Simulation summary

WMoTeSe3 (space group Pm) was studied in the study of doping limits (r2SCAN+rVV10, against HSE06's band edges), where its p-type doping limit above the VBM equals -1.90 eV.
Zn2VN3 (space group Cmc2_1) was studied in the study of doping limits (r2SCAN, against HSE06's band edges), where its p-type doping limit above the VBM equals 1.08 eV, its n-type Fermi-level pinning position below the conduction band edge equals -0.44 eV and its lower of the two doping limits, each measured into the gap from its band edge equals -0.44 eV.
Within the study of doping limits (r2SCAN+rVV10, against HSE06's band edges), 3R-CuInO2 is found to have a p-type doping limit above the VBM of -0.43 eV.
Within the study of doping limits (r2SCAN, against HSE06's band edges), YIrO3 (space group Pnma) is found to have a p-type doping limit above the VBM of -1.96 eV and an n-type Fermi-level pinning position below the conduction band edge of 1.87 eV.
Within the study of doping limits (r2SCAN, against HSE06's band edges), Cu2SiSe3 (space group Cmc21) is found to have a p-type doping limit above the VBM of -0.54 eV and an n-type Fermi-level pinning position below the conduction band edge of 0.93 eV.
Within the study of doping limits (r2SCAN, against HSE06's band edges), YCu2InO4 (space group P-3m1) is found to have a p-type doping limit above the VBM of -0.22 eV and an n-type Fermi-level pinning position below the conduction band edge of -0.30 eV.
Sr2AuO3 (space group C2/m) was studied in the study of doping limits (r2SCAN, against HSE06's band edges), where its p-type doping limit above the VBM equals -0.38 eV and its n-type Fermi-level pinning position below the conduction band edge equals 1.81 eV.
Within the study of doping limits (r2SCAN, against HSE06's band edges), Ca3Cd(O2)4 (space group P2) is found to have a p-type doping limit above the VBM of -0.32 eV and an n-type Fermi-level pinning position below the conduction band edge of 3.04 eV.